low-density a-InGaZnO4 model with ρ = 5.24 g·cm⁻³, O atom (bonded to 2 Ga and 1 Zn at 1.81 to 1.97 Å), sample 3, generated by quenching, no defect introduced / LAK on r2SCAN geometries (remark: such values missed their lab check; a learned potential made the glass) / quadrupole coupling C_Q of ¹⁷O: 4.79 MHz